First-principles data

IrV2 (#227)
functional: r²SCAN
formation energy from the elements: -0.35 eV atom⁻¹

HfRuRhIn (P-43m)
functional: r²SCAN
formation energy from the elements: -0.76 eV atom⁻¹

FePd6Sb (#123)
functional: GGA-PBEsol
formation energy from the elements: -0.24 eV atom⁻¹

F6LiNaSn (#149)
functional: DFT-LDA
formation energy from the elements: -3.05 eV atom⁻¹

NaTi2Cl6 (P-31m)
functional: r²SCAN
formation energy from the elements: -1.95 eV atom⁻¹

Nb2ReSe8W (#187)
functional: DFT-LDA
remark: doubtful: it includes the strain energy of another functional's geometry
formation energy from the elements: -0.58 eV atom⁻¹

Sn4SSeTe2 (C2/m)
functional: r²SCAN
formation energy from the elements: -0.32 eV atom⁻¹

NiTa2Se6 (C2/m)
functional: r²SCAN+rVV10
formation energy from the elements: -0.75 eV atom⁻¹

SrCuTeF (P4/nmm)
functional: mBEEF
formation energy from the elements: -2.10 eV atom⁻¹

Se3W (#12)
functional: DFT-LDA
remark: doubtful: it includes the strain energy of another functional's geometry
formation energy from the elements: -0.06 eV atom⁻¹

WSb2 (I4/mcm)
functional: r²SCAN
formation energy from the elements: 0.38 eV atom⁻¹

BaPtSn (P213)
functional: SG4
formation energy from the elements: -0.82 eV atom⁻¹

AtBaNaO6Sr (#216)
functional: HSE
formation energy from the elements: -1.71 eV atom⁻¹

BiPd2Te (#187)
functional: GGA-PBEsol
formation energy from the elements: -0.37 eV atom⁻¹

Ag12In3Sn (Im-3m)
functional: PET-OMAD-S (machine-learned potential)
formation energy from the elements: -0.05 eV atom⁻¹

Sb5P, sheet
functional: SevenNet-l3i5 (machine-learned potential)
remark: doubtful: it relaxed to a cell whose proportions differ from the given one's by over 8%
formation energy from the elements: 0.09 eV atom⁻¹